formula, symmetry, system, functional, density of states within about 0.4 eV of the Fermi level [states/eV per atom]
Ba2SrInO, P4/mmm, "neutral In vacancy, 40-atom cell", r²SCAN+SOC, 0.545